When Cu3Au-type MnPt3 is calculated with SCAN+rVV10, the ΔEf is -0.58 eV/atom.